{"formula": "Mg2Cd2ZnHgTe6", "sg": "P1", "xc": "PBE0", "remark": "doubtful: it includes the strain energy of another functional's geometry", "energy difference ΔE with respect to the C2 arrangement having 50% dissimilar-atom pairs [meV atom⁻¹]": -0.012}
{"formula": "Cu2Ga2S3Se", "sg": "C2", "case": "C2 order with 42% unlike pairs", "xc": "DFT (PBE)", "remark": "doubtful: it includes the strain energy of another functional's geometry", "energy difference ΔE with respect to the C2 arrangement having 50% dissimilar-atom pairs [meV atom⁻¹]": 3.333}